Simulation summary

optB86b-vdW on r2SCAN geometries predicts that Re migration by the vacancy mechanism in V2AlC (space group P63/mmc) (on Al's site, paired with a vacancy of Al) (remark: the same calculation in r2SCAN missed its lab check) has an activation energy of diffusion at a fixed vacancy concentration of 1.38 eV. PBEsol ΔSCF on r2SCAN+rVV10 geometries predicts that a C atom (in C9H23HfN3; bonded to H, N and C) of the adsorbed product of the step O-Hf(NEtMe)3* + O → O-Hf(NEtMe)2(NMeCHMe)* + OH (earlier: Hf(NEtMe)4 binds at O-H and loses NEtMe as HNEtMe) on hydroxylated (-111) surface of monoclinic HfO2 with 2.3 terminal and 2.3 bridging OH groups per nm² (0.76 nm⁻² coverage) (remark: its lab check passed, but had no case like this; the product may have lower forms; about the mean of a spin-split line) has a C 1s BE (vs. E_vac of the adsorbate-free surface, one-point calibration to experiment) of 289.58 eV. DFT-PBEsol gives the band of the symmetric Ge-O stretch of OH bonded to Ge (one mode per cell) at the reacting site before the step Ge-O-H* + Hf(NMe2)4 → Ge-O-Hf(NMe2)3* + HNMe2 (earlier: GeCl4 binds at O-H and loses Cl as HCl, then H2O replaces the grafted group's Cl with OH, releasing HCl (three times)) on hydroxylated (101) face of α-cristobalite SiO2 with 4.9 OH nm⁻² present as single silanols (1.6 nm² surface cell) (remark: not checked against measurements; less sure, as it couples to atoms that were held; rough, from few k-points) a sum of the two in-plane components of the infrared intensity per cell of 3.4 km/mol. HSE06 on r2SCAN geometries gives Mg substituting for Al at the As core of a 30° Shockley partial in AlAs (aluminum arsenide) (space group F-43m) (Burgers vector 1/6⟨112⟩, line along ⟨110⟩, glide plane (111), core structure: glide set, with its core atoms paired along the line, one defect per 16.1 Å of line) (remark: the same calculation in r2SCAN missed its lab check in Si; includes the potential of a charged line, which depends on the cell) a binding energy to the dislocation (positive = attractive) at a Fermi level 0.68 eV above the VBM of 0.57 eV and a binding energy to the dislocation (positive = attractive) at a Fermi level 1.34 eV above the VBM of 0.57 eV. optB88-vdW//rev-vdW-DF2 gives the reaction CH3CH2OH* → CH3CHOH* + H* on Mo(110) precovered with 2.3 (Cp) per nm² (1.75 nm² cell) (remark: the same calculation in rev-vdW-DF2 missed its lab check on clean surfaces' barriers; the clean surface's cell may differ in width) a ΔEa,app (covered − clean), with gas-phase reference states of 0.29 eV. LC-ωPBE-D3(BJ)/SMD//B3LYP-D4 predicts that H2O2/HCl-mediated oxidation of the Si-Si bond of SiH(OSiH3)2-SiH3 (cluster model for native silicon oxide) in water (concerted oxidation pathway, 3 extra explicit waters, 1 mol L⁻¹ pre-associated etchant) (remark: this method missed its lab check) has a Gibbs free energy barrier at 25 °C (largest rise from the reactants or any preceding minimum) of 131.2 kJ mol⁻¹ and a log10 of the reaction rate per bond in 1/s from the Eyring equation at 25 °C with the preassociated etchant complex at 1 M of -10.2. r2SCAN+rVV10//rev-vdW-DF2 predicts that Ru(cymene)(chd) adsorbed on Ru(10-15) precovered with 0.6 cymene per nm² (1.69 nm² cell, chd: 1,3-cyclohexadiene, cymene: p-cymene) (remark: the same calculation in rev-vdW-DF2 missed its lab check on clean surfaces; an adsorbate's ring lies on the surface, and has nearly left its metal; it may split as it lands; the search may have missed a lower arrangement of the layer) has a surface binding energy of the adsorbate, Eb (negative if bound) of -5.83 eV and a shift in adsorption energy vs. the clean surface (positive if weaker) of 0.56 eV. DFT-HSE06 predicts that a vacancy–Sn defect pair (V_Ga–Sn_Ga) in GaAs (gallium arsenide) (charge -1, spin 1/2, about C1 symmetry, nucleus: Sn with 4 As at 2.58 to 2.61 Å, part of the defect, 4.6 Å from the atom with the most spin) (remark: probably depends on the cell's size; sensitive to the k-mesh; rough, as it's sensitive to the k-mesh; the isotropic part lacks core polarization) has an a_iso(¹¹⁹Sn) of 11.1 MHz and an axial component b of the tin-119 hyperfine tensor (A∥ = A_iso + 2b) of -0.84 MHz. PBE0-D3(BJ)//ωB97X-D3(BJ) predicts that the gas-phase insertion pathway from Sn(CH3)4 + SiF2 to Sn(SiF2CH3)(CH3)3 (remark: the same calculation in ωB97M-V missed its lab check on activation energies) has an activation enthalpy at 298 K relative to the separated reactants on the singlet surface of 57.5 kJ mol⁻¹. DD-PBE0 on HSE06 geometries gives a Be–Fe defect pair (Be_i–Fe_Ga) in GaN (gallium nitride) (spin-5/2 center with charge +2, near-Cs symmetry) a spin population summed over all Be atoms of 0.02 electrons, a spin population summed over all Fe atoms of 4.08 electrons, a spin population summed over all Ga atoms of 0.11 electrons and a spin population summed over all N atoms of 0.80 electrons. r2SCAN+rVV10 predicts that Pt on free-standing pristine 1L 1H-WSe2 under +2% biaxial strain (tensile) (remark: this method missed its lab check) has an adsorption energy at the most stable site, relative to the isolated atom (positive = bound) of 2.87 eV and an energy change on moving one Pt atom from the bulk to its most stable site of 3.24 eV. DFT-HSE06 predicts that a Ga vacancy near the interface of pseudomorphic Al0.25Ga0.75N on GaN(0001) (1.0 Å into the Al0.25Ga0.75N from interface 2, the N face, (000-1), of GaN against Al0.25Ga0.75N, at a site bonded to 4 N) (remark: one site in one model; the defect moves or rebonds away from this site; not converged with the cell's size; this method missed its lab check; includes rebonding) has a mass-weighted displacement ΔQ between charge states +3 and 0 of 11.5 amu^½ Å. DFT-r2SCAN predicts that a Ga atom (bonded to 4 O; 3.55 Å from the defect) at interstitial H (charge -1; as H on metal; nearest metals Ga at 1.7 Å, Zn at 1.7 Å, Ga at 3.0 Å, Ga at 3.1 Å and Ga at 3.2 Å) in amorphous gallium-zinc oxide (5:1 Ga:Zn) (remark: such values missed their lab check; a learned potential made the glass; usually not the lowest form at this charge; includes a lasting rearrangement of the glass) has a ⁷¹Ga quadrupole coupling constant (C_Q) of -17.1 MHz and a η (EFG) of 0.41. DD-PBE0 on HSE06 geometries gives Al on Sn's site next to Zn on Sn's site in rutile SnO2 (space group P42/mnm) (charge -2, spin 1/2, about Cs symmetry, nucleus: Al with 6 O at 1.88 to 2.01 Å, part of the defect, 2.01 Å from the atom with the most spin) (remark: the isotropic part lacks core polarization) a ²⁷Al isotropic hyperfine coupling constant of -16.9 MHz and an axial part b of the aluminum-27 hyperfine interaction (A∥ = A_iso + 2b) of 1.06 MHz. r2SCAN ΔSCF gives a Zn atom (neighbours O at 1.96, 2.00, 2.03 and 2.04 Å; nearest metal Zn at 2.60 Å; 2.56 Å from the defect) at interstitial H (charge +1; as a hydroxyl; nearest metals Zn at 2.5 Å, Zn at 2.6 Å, Zn at 2.6 Å, Zn at 2.7 Å and Zn at 2.9 Å) in amorphous indium-zinc oxide (1:2 In:Zn) (remark: not checked against measurements; a learned potential made the glass; without the cell's charged background, about 0.2 eV higher per unit of positive charge) a Zn 2p XPS binding energy shift vs. the mean over Zn atoms in the defect-free film of 0.34 eV. one-shot HSE06 on r2SCAN+rVV10 orbitals and geometries predicts that an unsupported (110) nanosheet comprising 8 cationic layers of m-Hf0.5Zr0.5O2 (P21/c) (alternating Hf and Zr planes, 3 HCl adsorbed per 38 Å² cell on each surface) (remark: this method missed its lab check; sensitive to the arrangement of H; the k-mesh can miss a band edge) has an ionization energy from the bulk VBM at the surface with the higher vacuum level of 9.62 eV and a bulk-referenced ionization potential on the side with the lower vacuum level of 9.49 eV. r2SCAN+rVV10//rev-vdW-DF2 predicts that the reaction Rh(cyclo[CH2CH2CHCHCH2CHCHCH])(Cp)* → Rh(Cp)* + cyclo[CH2CH2CHCHCH2CHCHCH]* on Rh(100) (remark: the same calculation in rev-vdW-DF2 missed its lab check; an adsorbate's ring lies on the surface, and has nearly left its metal; close to its periodic image, so may depend on the cell's size; DFT didn't follow the whole path; an earlier saddle may be higher) has an energy barrier for the surface reaction from the adsorbed initial state of 0.48 eV. r2SCAN on HSE06 geometries predicts that a C–C defect pair (C_N–C_N) in AlN (aluminum nitride) (charge -1, spin 1/2, about Cs symmetry, nucleus: N with 4 Al at 1.88 to 1.92 Å, 3.08 Å from the atom with the most spin, mean of 2 alike) (remark: in a test radical the isotropic part was over 25% off the all-electron value) has an a_iso(¹⁴N) of 4.43 MHz and an axial part b of the ¹⁴N hyperfine interaction (A∥ = a_iso + 2b) of 1.39 MHz. DFT-HSE06 predicts that Sr on La's site next to Y on La's site in hexagonal La2O3 (space group P-3m1) (charge 0, spin 1/2, about C1 symmetry, nucleus: Sr with 7 O at 2.42 to 2.88 Å, part of the defect, 2.72 Å from the atom with the most spin) (remark: a lower, rearranged state exists) has a ⁸⁷Sr QCC (eQV_zz/h) of 53.0 MHz, a quadrupole asymmetry parameter of 0.60, a ∫(ρ↑ − ρ↓) dV over the atom's Voronoi cell of -0.007 electrons, an integrated s spin density inside the atomic PAW sphere of -0.004 electrons, a spin-up minus spin-down p occupation in the atom's PAW sphere of -0.001 electrons and a Nd↑ − Nd↓ in the atom's PAW sphere of -0.005 electrons. RPBE//rev-vdW-DF2 gives the reaction Hf(NH3)CpCl3* → Hf(NH2)CpCl3* + H* on Hf/N-terminated HfN(100) (remark: this method puts whole depositions too far uphill; an adsorbate's ring lies on the surface, and has nearly left its metal) a reaction energy at infinite separation of the adsorbed species of -1.16 eV. RPBE predicts that diffusion of the Al self-interstitial along the coincidence interface of Al3Sc(111) with Ru(0001) (matched at 3:13 surface cells, rotated by 16.1°, Ru strained by 2.7% and 2.7%) (remark: the same calculation in r2SCAN missed its lab check; an idealized interface; may depend on the cell's width; metastable, as the host can rebuild around the defect) has a migration energy along [10-1] of 0.90 eV, a migration energy along [-12-1] of 0.90 eV, a lowest activation energy for migration along the boundary minus that in the bulk of 0.85 eV and a migration barrier in the easiest direction minus the bulk's, plus the segregation energy of -0.64 eV. DFT-r2SCAN gives an In atom (neighbours O at 2.07, 2.08, 2.11, 2.14 and 2.19 Å; nearest metal Ga at 3.14 Å; 5.97 Å from the defect) at an O vacancy with one H 6.0 Å away (charge 0; as H on metal; the missing O was bonded to 1 In and 2 Ga; the metals nearest to the vacant site are In at 2.0 Å, Zn at 2.2 Å, Ga at 2.5 Å, Ga at 3.0 Å and In at 3.1 Å) in amorphous In-Ga-Zn oxide (In:Ga:Zn = 2:3:1) (remark: not checked against measurements; a learned potential made the glass; this method's Ga and In couplings were 30 to 70% too small in two measured radicals; the isotropic part lacks core polarization; this form is never the stable one in HSE06) a ¹¹⁵In isotropic hyperfine coupling constant of 44.5 MHz, a ¹¹⁵In hyperfine coupling tensor principal component (smallest in magnitude) of 43.4 MHz, a middle eigenvalue of the In-115 hyperfine matrix (ordered by magnitude) of 44.3 MHz and a ¹¹⁵In hyperfine interaction along the principal axis of strongest coupling of 45.7 MHz. r2SCAN+rVV10 predicts that the reaction O-H* + O-Ti(NMe2)3* → (O)2Ti(NMe2)2* + HNMe2 (later ligand exchange; following O-H* + Ti(NMe2)4 → O-Ti(NMe2)3* + HNMe2; the grafted Ti is bonded to one O of the surface) on dimerized silicon (100)-(2×1) whose dimers each carry one hydrogen atom and one OH group, the latter always on the same side of the row (cell area 1.18 nm²) (remark: may be largely strain) has a shift in the cell's dipole toward the vacuum after the step and purge of any gaseous product, referenced to the pre-step surface of -0.07 e Å. HSE06 on r2SCAN geometries gives an O atom (bonded to 1 In and 3 Zn at 1.98 to 2.14 Å) in amorphous In-Ga-Zn oxide (In:Ga:Zn = 2:1:3) (defect-free, quenched sample 6) (remark: such values missed their lab check; a learned potential made the glass) a ¹⁷O QCC (C_Q) of 2.36 MHz. HSE06-D3(BJ)//r2SCAN+rVV10 predicts that the etch step (*N)(*O)2SiF + HF(g) → (*N)(*O)SiF2 + *OH (HF breaking the Si-O back bond) on a-Si2N2O (1.7 NH2 nm⁻², 3.4 OH nm⁻², 3.4 NH nm⁻²) (reacting Si with initial Si–F 1.59 Å, Si–O 1.62 and 1.62 Å and Si–N 1.70 Å, 1.62 Å bond cleaved, 1.18 nm² supercell) (remark: not checked against measurements; one patch of a glass that a learned potential made; one site of one small amorphous model; the surface is metastable, as it has a lower form) has an adsorption energy of the pre-reaction complex (negative if exothermic) of -0.76 eV and a ΔEr for the best of the sites examined (separated reactants to product) of -0.35 eV. DD-r2SCAN predicts that N on O's site next to a vacancy of Ga in β-Ga2O3 (space group C2/m) (on the Ga site with 4 O neighbours at a mean 1.84 Å and the O site with 3 Ga neighbours at a mean 1.87 Å, net spin 1 μB at charge -1 and 0 μB at charge -2, in a metastable form at charge -1) (remark: one charge is never the lowest (negative U); such barriers missed their lab check, and real ones can be far lower) has a classical thermal barrier for electron capture from the 1D configuration-coordinate model, starting charge state -1 of 0.06 eV and a Marcus activation energy for electron capture by the defect in charge state -1 of 0.07 eV. RPBE on PBEsol geometries predicts that Ti solute substituting for Au at the 60° dislocation with Burgers vector 1/2⟨110⟩ in Au (gold) (space group Fm-3m) (b = 1/2⟨110⟩, line direction ⟨110⟩, slip plane (111), defect spacing of 8.7 Å along the line) (remark: the same calculation in r2SCAN missed its lab check in other metals; only the best place tried, as it's hardly bound or is repelled) has a segregation energy to the dislocation, sign chosen so that positive means attraction of -0.06 eV. RPBE ΔSCF on r2SCAN+rVV10 geometries gives an F atom (bonded to C; one of 2 alike) of intact adsorbed CF3 on Ir(111)-(2×2) with 0.25 ML of O in fcc sites (0.98 nm⁻² coverage) (remark: its lab check passed, but had no case like this; a bond of the surface opens) a BE(F 1s) relative to the Fermi edge with single-line experimental calibration of 686.70 eV. DFT-r2SCAN gives AuSn (space group P6_3/mmc) (NiAs prototype, fully relaxed shear in the (0001)[1-100] slip system) an ε⊥ (normal to the slip plane) at shear strain γ = 14% of 0.7 % and an ε⊥ (normal to the slip plane) at shear strain γ = 17.5% of 0.8 %. rev-vdW-DF2 gives the reaction SiH4* → SiH3* + H* on Si-terminated Mo3Si(110) precovered with 3.7 N(CH3)2 per nm² (1.35 nm² cell) (remark: the layer rearranges into a higher form than its reference, and a lower one may exist; the search may have missed a lower arrangement of the layer) a Si-H bond length in the transition state (breaking bond) of 2.35 Å, a magnitude of the imaginary frequency at the transition state in the rigid-slab approximation of 531 cm^-1, a net Bader charge of the adsorbate at the transition state of -0.55 e and a zero-point energy correction to the forward activation energy of -0.09 eV. DFT-HSE06 gives Co at the Ti position in anatase titanium dioxide (total magnetic moment 4 μB for q = -1 and 3 μB for q = -2) (remark: the host also self-traps holes; from an extrapolated curve; such barriers missed their lab check, and real ones can be far lower) a height of the crossing point above the initial-state minimum in the configuration coordinate diagram, hole capture at q = -2 of 0.59 eV. LAK on r2SCAN geometries gives an In atom (bonded to 5 O; 2.82 Å from the defect) at interstitial H (charge +1; as a hydroxyl; nearest metals In at 2.6 Å, In at 2.6 Å, In at 2.6 Å, In at 2.8 Å and In at 3.4 Å) in amorphous In-Zn oxide (In:Zn = 5:1) (remark: such values missed their lab check, which had only other elements; a learned potential made the glass) a ¹¹⁵In quadrupolar coupling constant C_Q of 226 MHz.